Calculated properties

* zinc blende AlP in F-43m, +3% (111) biaxial strain, out-of-plane dimension fixed: GW (G0W0 from PBE) calculated direct band gap 3.405 eV [lab value: unstrained AlP (cubic, F-43m): smallest direct gap = 3.6 eV (4.2 K, at Γ point)]
* ordered AlP0.25As0.75 in Pmm2, lattice fixed to that of Ga4PAs3: PBE0 calculated direct band gap 2.761 eV